| formula | symmetry | theory | remark | alloy formation enthalpy from the Fm3̄m parent compounds SrS and SrSe [meV per atom] |
|---|---|---|---|---|
| tetragonal ordered SrSe₀.₅S₀.₅ | P4/mmm, No. 123 | GGA-PBEsol | doubtful: it includes the strain energy of another functional's geometry | 14.15 |